We ran PET-OMAD-S (machine-learned potential) on Pt2Au in Fd-3m, cubic and found that its heat of formation is 0.25 eV atom⁻¹. We ran PBEsol on BeMg3TeS3 in Amm2, orthorhombic and found that its heat of formation is -1.13 eV atom⁻¹.